First-principles data

[DFT (r2SCAN)] HfZrO4 in Pc, Si on Hf's site next to interstitial O, polar orthorhombic phase, Hf and Zr in alternate (001) planes, charge 0 (remark: such values missed their lab check): initial-state O 1s binding-energy shift from the perfect crystal (one atom 0.9 Å from the defect's centre) = 1.37 eV, initial-state O 1s binding-energy shift from the perfect crystal (one atom 1.9 Å from the defect's centre) = 1.94 eV, initial-state O 1s binding-energy shift from the perfect crystal (one atom 2.0 Å from the defect's centre) = -0.20 eV, initial-state O 1s binding-energy shift from the perfect crystal (one atom 2.1 Å from the defect's centre, the lower in value of 2 sorts there) = -0.02 eV, initial-state O 1s binding-energy shift from the perfect crystal (one atom 2.1 Å from the defect's centre, the higher in value of 2 sorts there) = 0.12 eV, initial-state O 1s binding-energy shift from the perfect crystal (one atom 2.2 Å from the defect's centre) = 0.12 eV
[DFT (r2SCAN)] monoclinic HfO₂, (N_O + V_O) complex, defect charge +1, O sites with CN = 3 (host O–Hf 2.04–2.14 Å) and CN = 4 (host O–Hf 2.14–2.25 Å) (remark: such values missed their lab check): initial-state O 1s binding-energy shift from the perfect crystal (one atom 2.6 Å from the defect's centre) = 0.08 eV, initial-state O 1s binding-energy shift from the perfect crystal (one atom 2.7 Å from the defect's centre) = 0.20 eV, initial-state O 1s binding-energy shift from the perfect crystal (one atom 2.8 Å from the defect's centre) = 0.09 eV, initial-state O 1s binding-energy shift from the perfect crystal (one atom 2.9 Å from the defect's centre, the lower in value of 2 sorts there) = 0.42 eV, initial-state O 1s binding-energy shift from the perfect crystal (one atom 2.9 Å from the defect's centre, the higher in value of 2 sorts there) = 0.48 eV, initial-state O 1s binding-energy shift from the perfect crystal (one atom 3.0 Å from the defect's centre, the lower in value of 2 sorts there) = 0.18 eV